{"formula": "Y₃ScAl₄O₁₂", "sg": "Pm", "xc": "HSE06 hybrid DFT", "Hill shear modulus [GPa]": 124.7, "VRH Young's modulus [GPa]": 313.5, "alloy formation enthalpy from the Pnma parent compounds ScAlO₃ and YAlO₃ [meV/atom]": 12.49, "Poisson's ratio from the Hill-averaged bulk and shear moduli": 0.257, "polycrystalline longitudinal sound velocity [km/s]": 8.635, "speed of sound (shear waves, polycrystal) [km/s]": 4.939}
{"formula": "L10 AuCu", "case": "Cd-on-Au substitution (CdAu), 1 of 16 replaced", "xc": "TASK", "density of states N(E) averaged over approximately E_F ± 0.4 eV [states/eV per atom]": 0.254}